Q: What does r2SCAN give for hexagonal ZnO (P63mc) with Ga substituting for 2.78% of the Zn atoms (1.2×10²¹ cm⁻³) (non-SOC calculation, ordered array of neutral impurities, host at its undoped r2SCAN lattice constants) (remark: not checked against measurements)?
A: The calculated band gap of the undoped host is 1.232 eV.

Task: estimate the RPBE//rev-vdW-DF2 result for CH₃NH₂* -> CH₂NH₂* + H* on RhSi(011) with the MnP structure, Si-terminated, in the b < a < c setting.
Answer: activation barrier from the adsorbed reactant 1.69 eV and energy of the transition state relative to the gas-phase reactant 0.87 eV

Task: estimate the RPBE//rev-vdW-DF2 result for AlH(CH₃)₂F* + IrF₅* → Ir(CH₃)F₅* + AlH(CH₃)F* on IrAl(110) (Al/Ir termination) (remark: this method puts whole depositions too far uphill; a bond is so stretched that an adsorbate may be little more than its pieces).
Answer: reaction energy (each species adsorbed separately) 0.38 eV

Q: What does r2SCAN+rVV10 give for the etch step (*O)SiF3 + NH3(g) → *OH + SiF3(NH2)(g) (NH3 breaking the last Si-O back bond; once the site has reacted with 2 HF) on hydroxylated (101) face of α-cristobalite (SiO₂) bearing 4.9 Q³ silanols per nm² (1.63 nm² slab model)?
A: The length of the new O-H bond in the product is 0.96 Å.

Q: What does transition-state theory on r2SCAN+rVV10 give for the reaction Ru(chd)(CO)3 → C9H7O3Ru* + H* (by C-H scission, on the surface's metal atoms; Ru(chd)(CO)3 = tricarbonyl(1,3-cyclohexadiene)ruthenium) at a full inhibitor layer of acetylacetone (enol) (bound by Hacac → C5H7O2* + ½ H2; 3.4 per nm²) on clean TiN(100) surface (in-plane cell area 1.78 nm², pressure of the gas 10 Pa) (remark: not checked against measurements; from a constrained structure, not a true saddle; its electronic state is in doubt; with estimated vibrations)?
A: The log10 of the prefactor of the reaction from the adsorbed state in s⁻¹ (250 °C) is 12.3 and the log10 of the rate constant of the reaction from the adsorbed state in s⁻¹ (250 °C) is -34.5.

Q: What does B2GP-PLYP-D3(BJ)//ωB97X-D3(BJ) give for gaseous Ir(NH2) (name: amidoiridium) (remark: not checked against measurements; not a one-electron transition, so may not be a spectrum's first strong band)?
A: The vertical ionization energy is 8.06 eV.

Task: estimate the r2SCAN+rVV10 result for Hf(NO3)4 adsorbed on amorphous HfO₂ surface with an OH density of 6.7 nm⁻² (slab cell with a surface area of 1.19 nm²) (remark: not checked against measurements; a lower, reacted state exists; one patch of a glass that a learned potential made).
Answer: molecular adsorption energy (negative if bound) -2.53 eV

Q: What does binary-encounter-Bethe (BEB) theory on Hartree-Fock orbitals with an ωB97M-V threshold give for gaseous RuCl2Br (name: bromodichlororuthenium) (remark: not checked against measurements; Hartree-Fock's electronic state may differ from DFT's)?
A: The total electron-impact ionization cross section at 70 eV is 13.8 Å², the total electron-impact ionization cross section at 100 eV is 13.3 Å², the total electron-impact ionization cross section at 200 eV is 10.5 Å², the total electron-impact ionization cross section at 500 eV is 6.16 Å² and the total electron-impact ionization cross section at 1000 eV is 3.73 Å².

Q: What does B2GP-PLYP-D3(BJ)//ωB97X-D3(BJ) give for gaseous SiMe(NC4H8) (name: methyl(pyrrolidino)silicon) (remark: not checked against measurements)?
A: The vertical ionization energy is 7.75 eV and the adiabatic ionization energy is 7.31 eV.

Q: What does r2SCAN + SOC + Boltzmann transport with a constant mean free path give for YRh₄B₄ [P4₂/nmc] (DFT-r2SCAN optimised crystal structure) (remark: not checked against measurements)?
A: The transverse orbital magnetoresistance Δρ/ρ (averaged over three axes, with field times mean free path at 100 T nm) is 2.1 %, the transverse orbital magnetoresistance Δρ/ρ (averaged over three axes, with field times mean free path at 1000 T nm) is 46 %, the longitudinal orbital magnetoresistance Δρ/ρ (averaged over three axes, with field times mean free path at 100 T nm) is 0.84 % and the longitudinal orbital magnetoresistance Δρ/ρ (averaged over three axes, with field times mean free path at 1000 T nm) is 15 %.

Task: estimate the PBEsol on r2SCAN geometries result for interstitial Cs in amorphous InGaZnO₄ (charge state +1, averaged over cells) (remark: not checked against measurements; a learned potential made the glass; a lower path may be missing).
Answer: barrier to migrate 10 Å from its lowest site 3.54 eV

Q: What does rev-vdW-DF2 give for nickel adatom layer on the NiAl(110) surface exposing both aluminum and nickel (lateral cell area: 0.94 nm²) (remark: not checked against measurements; the program warned about an electronic state)?
A: The mean formation energy per adsorbate (22.4 per nm², against Ni(s)) is 0.28 eV.

Q: What does HSE06 give for Nbᵢ in diamond cubic silicon [Fd3̄m] (charge +1, spin 1, about C3v symmetry, nucleus: Nb with 10 Si at 2.44 to 2.81 Å, part of the defect and with the most spin) (remark: not checked against measurements; sensitive to the k-mesh)?
A: The quadrupole coupling eQVzz/h of ⁹³Nb is 24.6 MHz and the field-gradient asymmetry η is 0.00.

Q: What does a collision-limit estimate on PBE0-D3(BJ) give for the gas-phase reaction SiCl3(OSiMe3) → SiCl3 + OSiMe3 (remark: not checked against measurements)?
A: The log10 of an upper bound on the high-pressure rate constant in s⁻¹ (200 °C) is -40.4, the log10 of an upper bound on the high-pressure rate constant in s⁻¹ (300 °C) is -29.9 and the log10 of an upper bound on the high-pressure rate constant in s⁻¹ (400 °C) is -22.5.

Q: What does transition-state theory on r2SCAN+rVV10 give for benzenethiol adsorbed on clean ruthenium (0001) surface (slab cell with a surface area of 1.01 nm²)?
A: The Arrhenius activation energy of molecular desorption (250 °C) is 3.67 eV, the log10 of the prefactor of molecular desorption in s⁻¹ (250 °C) is 19.5, the log10 of the rate constant of molecular desorption in s⁻¹ (150 °C) is -24.2, the log10 of the rate constant of molecular desorption in s⁻¹ (250 °C) is -15.9, the log10 of the rate constant of molecular desorption in s⁻¹ (350 °C) is -10.2 and the log10 of the rate constant of molecular desorption in s⁻¹ (450 °C) is -6.1.

Task: estimate the PBE0-D3(BJ)//ωB97X-D3(BJ) result for the WOCl₂ + Cl⁻ channel of DEA to gaseous WOCl₃ (remark: not checked against measurements; a ground state's spin is unsure).
Answer: thermochemical threshold energy at 0 K 0.26 eV

Q: What does r2SCAN+rVV10 give for O₃ on the clean bixbyite In₂O₃(111) surface (associative (non-dissociative) adsorption at 0.56 nm⁻²) (remark: the program warned about an electronic state; at best metastable, as a reacted form is lower in r2SCAN+rVV10)?
A: The net Bader charge on the adsorbate is -0.77 e, the vacuum level shift on adsorption is 0.11 eV and the magnitude of the adsorbate's Hirshfeld spin moment is 0.94 μB.

Task: estimate the B2GP-PLYP-D3(BJ)//ωB97X-D3(BJ) result for the BiF₃ + F⁻ channel of DEA to gaseous BiF₄ (remark: not checked against measurements).
Answer: thermochemical threshold energy at 0 K -2.47 eV

Task: estimate the HSE06+rVV10 on r2SCAN+rVV10 geometries result for one Hf atom on free-standing graphene with a divacancy whose 4 rim atoms each carry one H (remark: not checked against measurements; leaving the opening costs more; a lower state that displaces an atom of the sheet isn't counted).
Answer: barrier to pass through the sheet from its deepest site 1.63 eV

Task: estimate the rev-vdW-DF2 result for an ordered monolayer of the thiol C4H10S (R-SH → RS* + ½ H2, R = butyl) on bare Cu(111) (3.64 molecules per nm², 1 per cell) (remark: not checked against measurements).
Answer: work function of the uncoated surface 5.07 eV

Q: What does PBE0-D3(BJ)/SMD//B3LYP-D4 give for the aqueous reaction between HF and Si(OH)₃-Cl that breaks the Si–Cl bond (3 extra explicit H2O, [etchant] = 1 M, direct route, no adduct) (remark: this method missed its lab check; the change with temperature is unreliable)?
A: The log10 of the Eyring rate per bond in s⁻¹ (80 °C, 1 mol/L of etchant) is 4.2.

Task: estimate the ωB97M-V//ωB97X-D3(BJ) result for the gas-phase dissociative ionization e⁻ + Ti(vinyl)(OMe)3 → Ti(vinyl)(OMe)2⁺ (rearranged) + OCH3 + 2 e⁻ (remark: not checked against measurements).
Answer: thermochemical threshold energy at 0 K 10.56 eV

Q: What does scalar-relativistic Hartree-Fock give for the Ar + Ru system (two neutral atoms in free space) (lowest-energy electronic solution found, vs. two non-interacting atoms) (remark: not checked against measurements)?
A: The interaction energy (1.2 Å apart) is 53.05 eV, the interaction energy (1.3 Å apart) is 36.67 eV, the interaction energy (1.4 Å apart) is 25.78 eV, the interaction energy (1.5 Å apart) is 18.23 eV, the interaction energy (1.6 Å apart) is 12.89 eV and the interaction energy (1.8 Å apart) is 6.702 eV.

Task: estimate the r2SCAN+rVV10 result for the 180° domain boundary on (213̄0) in wurtzite CuI (IDB* structure, kink-kink separation 2.5 cells, kink-mediated wall motion using the existing kinks, ε_biax = +3% (⊥ polar axis)) (remark: this method missed its lab check).
Answer: expansion across the wall -6 pm

Q: What does scalar-relativistic ωB97M-V give for the Mg + Nb system (two neutral atoms in free space) (lowest-lying state found, classical elastic scattering, repulsive part of the interaction, vs. relative kinetic energy) (remark: not checked against measurements)?
A: The momentum-transfer cross section (at 100 eV) is 3.71 Å², the momentum-transfer cross section (at 300 eV) is 2.06 Å², the momentum-transfer cross section (at 1000 eV) is 0.997 Å² and the momentum-transfer cross section (at 3000 eV) is 0.468 Å².

Task: estimate the CCSD(T)//ωB97X-D3(BJ) result for the EI fragmentation RuF₂(NH₂) + e⁻ → [NH₂]⁺ + RuF₂ + 2e⁻ (gas phase) (remark: not checked against measurements; a ground state's spin is unsure).
Answer: thermochemical threshold energy at 0 K 13.18 eV

Q: What does ωB97X-D3(BJ) give for gaseous Hf(EtCp)⁻ (triplet, anion of: (ethylcyclopentadienyl)hafnium) (remark: a ground state's spin is unsure)?
A: The Hirshfeld charge on the Hf atom is -0.37 e, the Hirshfeld charge on the ethylcyclopentadienyl ligand is -0.63 e, the Hirshfeld spin population on the Hf atom is 1.39 and the Hirshfeld spin population on the ethylcyclopentadienyl ligand is 0.61.

Task: estimate the r2SCAN+rVV10 result for the etch step *Pt + *OH + HF(g) → *Pt-F + H2O(g) (HF turning OH into H2O; once the site has reacted with 1 HF) on Pt(111), with a quarter layer of O in fcc hollows (2×2) (A = 1.07 nm² per surface cell) (remark: not checked against measurements; a lower path may exist; its electronic state is in doubt).
Answer: activation barrier (from the adsorbed state) 0.09 eV, transition-state energy (relative to the separated reactants) -0.42 eV, reverse barrier (from the adsorbed products) 0.55 eV and overall barrier (largest rise from any state to a later one, desorption included) 1.47 eV

Q: What does r2SCAN+rVV10 give for pseudomorphic Pd on Rh(100) (remark: this method missed its lab check on wetting; this method wrongly makes the bulk metal magnetic)?
A: The energy per atom to add monolayer 1 from the unstrained bulk metal (negative if it wets) is -0.34 eV, the energy per atom to add monolayer 2 from the unstrained bulk metal is 0.00 eV, the energy per atom to add monolayer 3 from the unstrained bulk metal is 0.05 eV and the change in surface energy from the first monolayer, against the bulk metal is -0.77 J/m².

Q: What does r2SCAN give for cubic SiC (3C, F-43m) doped with 7.6×10²⁰ cm⁻³ P (1.56% of the C sites) (non-SOC calculation, ordered array of neutral impurities, host at its undoped r2SCAN lattice constants) (remark: not checked against measurements)?
A: The number of free electrons per dopant is 1.

Q: What does scalar-relativistic MP2 give for an isolated pair of neutral O and Xe atoms (lowest electronic state found, head-on collision, by centre-of-mass energy) (remark: not checked against measurements)?
A: The distance of closest approach (at 1000 eV) is 0.4764 Å and the distance of closest approach (at 3000 eV) is 0.3094 Å.

Task: estimate the r2SCAN+rVV10//rev-vdW-DF2 result for an adlayer of AlF on Mo(111) (1.2 nm² cell) (remark: not checked against measurements).
Answer: mean adsorption energy per adsorbate (negative if bound) (13.3 per nm²) -3.49 eV